| formula | space group | case | theory | remark | relative energy vs. the P4/mmm polymorph [meV per atom] |
|---|---|---|---|---|---|
| Sr2InTaO6 | Fm-3m | - | SevenNet-0+D3(BJ) (machine-learned potential) | - | -50.09 |
| NiFe | Pm-3m | - | SevenNet-l3i5 (machine-learned potential) | - | 50.98 |
| tetragonal ordered PbZr0.5Ti0.5O3 | P4/mmm, #123 | Cmmm symmetry prior to relaxation | DFT (LDA) | doubtful: it includes the strain energy of another functional's geometry | -0.01 |
| orthorhombic ordered Sr0.5Ca0.5ZrO3 | Imm2, #44 | - | SevenNet-0+D3(BJ) (machine-learned potential) | - | -115.5 |
| cubic TiSnSr2O6 | Fm-3m, #225 | - | DFT-r2SCAN | - | -9.35 |
| cubic ordered BaZr0.5Ti0.5O3 | Fm-3m, #225 | - | DFT-r2SCAN | doubtful: it includes the strain energy of another functional's geometry | -12.07 |
| tetragonal Sn2LaKO6 | P4/mmm, #123 | input geometry with Cm symmetry | r2SCAN+rVV10 | - | 0.00 |
| tetragonal TiSnBa2O6 | P4mm, #99 | - | SevenNet-l3i5+D3(BJ) (machine-learned potential) | - | -9.82 |
| rhombohedral BiAgSe2 | - | - | PET-OMat-S (machine-learned potential) | - | -94.78 |
| orthorhombic BiNaTe2 | Fdd2, #43 | - | DFT-PBE | doubtful: it includes the strain energy of another functional's geometry | -86.38 |
| rhombohedral SnPb | R-3m, #166 | initially R3m | PW91 | doubtful: it includes the strain energy of another functional's geometry | -6.35 |
| tetragonal NbZrSr2O6 | I4/m, #87 | - | DFT-PBE | doubtful: it includes the strain energy of another functional's geometry | -15.68 |